Calculated properties

With RPBE, we obtain for antimony at the coincidence-lattice interface of molybdenum (110) with the (0001) face of β-phase Si₃N₄ (Γ = 1/1.05 atoms/nm², 15:2 interface supercell, twisted by 19.5°, Si₃N₄ lattice strained 3.6% and 1.5%) (remark: not checked against measurements; an idealized interface, with no sites tried inside the Si3N4) a minimum segregation energy over all sites, relative to a substitutional site in bulk Mo (negative if bound) of -1.41 eV.
Calculations on Ga at the Σ13 symmetric tilt grain boundary of bcc Mo with boundary plane (510) and tilt axis [001] (Mo substitutional site, 3.0 Å off the boundary plane, 1 solute/0.76 nm²) with DFT-r2SCAN (remark: this method missed its lab check) yield a segregation energy relative to a substitutional site in bulk Mo (negative = favorable segregation) of -0.03 eV.
Calculations on Pt segregant at the O-terminated Mo(110)/SiO₂(0001) coincidence interface (SiO₂ as α-quartz) (substituting at the Mo site of greatest compression, areal density one solute per 1.19 nm², 17:6 cell matching, rotation angle 4.7°, SiO₂ in-plane strains of -0.9% and -4.3%) with DFT-r2SCAN (remark: not checked against measurements; an idealized interface, with no sites tried inside the SiO2; the partner has distorted) yield a segregation energy relative to a substitutional site in bulk Mo (negative = favorable segregation) of -0.16 eV.
Calculations on Sn at the coincidence-site interface formed by joining Mo(110) to Ru(0001) (1 solute per 1.05 nm², 15:16 surface unit cell match, twist angle 24.7°, Ru strain 3% and 0.9%) with DFT-PBEsol (remark: not checked against measurements; an idealized interface, with no sites tried inside the Ru) yield a minimum segregation energy over all sites, relative to a substitutional site in bulk Mo (negative if bound) of -0.46 eV.
Calculations on Cu segregated to the coincidence interface between Mo(110) and Si-terminated 3C-SiC(111) (Γ = 1/0.84 atoms/nm², 6:5 interface supercell, twisted by 19.5°, SiC lattice strained 2.3% and 0.2%) with RPBE (remark: not checked against measurements; an idealized interface, with no sites tried inside the SiC) yield a minimum segregation energy over all sites, relative to a substitutional site in bulk Mo (negative if bound) of -0.45 eV.
Calculations on S at the coincidence interface of Mo(110) with two sheets of graphene (solute coverage of one atom per 1.12 nm², surface unit cells matched 16:22, relative rotation 6.2°, -0.1% and -2.6% strain on graphene) with RPBE+D4 (remark: not checked against measurements; an idealized interface, with no sites tried inside the graphene; its dispersion energy is unsure; its electronic state is unsure) yield a minimum segregation energy over all sites, relative to a substitutional site in bulk Mo (negative if bound) of -2.33 eV.
Calculations on bismuth at the coincidence-lattice interface between the (001) faces of Mo and TiN (substituting at the Mo site of greatest compression, areal density one solute per 0.79 nm², 8:9 cell matching, rotation angle 45°, TiN in-plane strains of -0.7% and -0.7%) with DFT-r2SCAN (remark: not checked against measurements; an idealized interface, with no sites tried inside the TiN) yield a segregation energy relative to a substitutional site in bulk Mo (negative = favorable segregation) of -0.14 eV.